Within r2SCAN, orthorhombic intermetallic CuAuZn₅ in Imma is found to have a ΔEf of -0.10 eV atom⁻¹.
Within r2SCAN, monoclinic intermetallic Ba₂AgZn₆Al in C2/m is found to have an absorption cross section per particle volume (C_abs/V) for a small sphere immersed in water, 400 to 700 nm of 19 μm²/μm³ and an absorption cross section per particle volume (C_abs/V) for a small sphere immersed in water, 700 to 1350 nm of 4.2 μm²/μm³.
rhombohedral Ba₃Mn₂O₈ (barium manganese oxide) in R3̄m was studied in r2SCAN+U, where its principal EFG component Vzz at the Mn site equals 0.67 ×10²¹ V/m², its ηQ(Mn) equals 0.00, its magnitude of the Mn quadrupole coupling constant equals 5.36 MHz and its highest pure quadrupole resonance frequency of manganese equals 1.61 MHz.
rhombohedral NaSr₃UO₆ (sodium strontium uranium oxide) in R3̄c was studied in r2SCAN+U, where its ΔEf equals -3.14 eV atom⁻¹.